Simulation summary

## vertical PtSe2/SnSe2 heterostructure of monolayers
r2SCAN+rVV10 with HSE06 band edges results
CBO (top layer relative to the bottom layer): 0.967 eV

## vertical MoSeS/HfSeS heterostructure of monolayers
r2SCAN+rVV10 with HSE06 band edges results
CBO (top layer relative to the bottom layer): 0.366 eV

## vertical PbO/PbFI heterostructure of monolayers
r2SCAN+rVV10 with HSE06 band edges results
CBO (top layer relative to the bottom layer): 2.41 eV

## Sb2Te3 on GaSe
r2SCAN+rVV10 with HSE06 band edges results
CBO (top layer relative to the bottom layer): -1.08 eV